{"formula": "conversion of HCl and Si(OH)3(NH2) to NH3 and SiCl(OH)3 in an aqueous medium", "case": "undissociated molecules at 1 mol/L in pure water, no explicit solvent", "xc": "PBE0-D3(BJ)/SMD//B3LYP-D4", "remark": "checked against only a few measurements", "ΔrG(25 °C) [kJ mol⁻¹]": -37.6}
{"formula": "oxygen vacancy near the a-HfO2/a-In2O3 interface", "case": "2.0 Å into the amorphous HfO2 from interface 1, total charge +1, reaction: H in the O vacancy → the vacancy + H on a nearby anion", "xc": "HSE", "remark": "one path at one site in one model; the products have a lower arrangement; not checked against measurements", "reverse reaction barrier [eV]": 1.01, "energy of reaction (final minus initial state) [eV]": 0.54}
{"formula": "gaseous GeH2(OH)", "case": "name: dihydrido(hydroxo)germanium", "xc": "CCSD(T)//ωB97X-D3(BJ)", "remark": "not checked against measurements", "first vertical ionization energy [eV]": 8.48, "IE_ad [eV]": 7.49, "vertical electron affinity [eV]": 0.98, "electron affinity E(optimized neutral) − E(optimized anion) [eV]": 1.70, "first VDE of the corresponding monoanion [eV]": 2.47}
{"formula": "non-resonant production of the Os⁺/I⁻ ion pair by electron impact on gaseous OsI", "xc": "B2GP-PLYP-D3(BJ)//ωB97X-D3(BJ)", "remark": "not checked against measurements; includes a large, rough spin-orbit shift", "thermochemical threshold Eth(0 K) [eV]": 7.90}
{"formula": "gas-phase elimination of an atomic fluorine anion from MoF5Cl⁻ to leave MoF4Cl", "xc": "ωB97M-V//ωB97X-D3(BJ)", "remark": "not checked against measurements", "dissociation energy at 0 K [eV]": 4.41}
{"formula": "gas-phase reaction [GaCl2(OMe)]2 → 2 GaCl2(OMe)", "xc": "PBE0-D3(BJ)", "remark": "not checked against measurements", "reaction enthalpy for dissociation at 298 K [kJ mol⁻¹]": 215.3, "entropy of reaction at 298 K and 1 bar [J/(mol K)]": 207}
{"formula": "CoAl", "sg": "#221", "case": "unsupported 0.4-nm-thick nanosheet with (110) faces, made, 2 atomic layers, 300 K, current along [1-10]", "xc": "RPBE on rescaled PBEsol geometries", "remark": "not checked against measurements; functionals differ widely on its moments", "ballistic conductance per unit width G/W [G₀/nm]": 7.39, "Sharvin conductance per unit area [×10¹⁵ S/m²]": 1.41, "(G_bal/A)/(G_bal/A)_bulk": 3.37, "ratio of electrical conductivity to that of the bulk for a common constant relaxation time": 2.70, "ratio of majority-spin to total ballistic conductance [%]": 42}
{"formula": "InP:Cd (F-43m, N_Cd = 6.1×10²⁰ cm⁻³, 3.12% of In sites)", "case": "periodic array of neutral dopants, at the undoped r2SCAN+rVV10 lattice, no spin-orbit coupling", "xc": "TASK on r2SCAN geometries", "remark": "the same calculation in HSE06 missed its lab check", "calculated band gap change of the undoped host at the same hole concentration in a jellium background [eV]": 0.015, "increase in the absorption threshold energy on adding the same number of holes to the undoped host in jellium [eV]": 0.343, "m*_opt (undoped host + jellium, same hole concentration) [m₀]": 0.500, "unscreened free-carrier plasma energy of the dopant-free host under p-type jellium doping to the same carrier concentration [eV]": 1.30}
{"formula": "a shorted capacitor of wurtzite AlN (0001) between Au(111) electrodes", "case": "8 cation planes thick, fcc Au strained to fit the film, abrupt single-domain model", "xc": "PBEsol on r2SCAN+rVV10 geometries", "remark": "not checked against measurements; the electrode is strained by up to 6.6%", "electric field in the film perpendicular to the interfaces (positive in the polarisation direction) [MV/cm]": -6.0}
{"formula": "SbO⁺ + OH⁻ channel in the electron-impact ion-pair dissociation of gas-phase SbO(OH)", "xc": "CCSD(T)//ωB97X-D3(BJ)", "remark": "not checked against measurements", "thermochemical threshold Eth(0 K) [eV]": 9.90}
{"formula": "gas-phase ligand-exchange reaction HfI4 + Si2H6 → HfHI3 + SiH3SiH2I", "xc": "ωB97M-V//ωB97X-D3(BJ)", "remark": "not checked against measurements; the saddle lies below the separated products", "enthalpy of activation at 298 K (singlet pathway, from separated reactants) [kJ mol⁻¹]": 95.4}
{"formula": "Mo", "sg": "#229", "case": "unsupported 0.67-nm-thick nanosheet with (110) faces, made, 3 atomic layers, with 7.1 F atoms/nm² adsorbed in an ordered layer on the top face", "xc": "RPBE on rescaled r2SCAN geometries", "density of states at the Fermi energy per conductor atom [states/(eV atom)]": 0.723}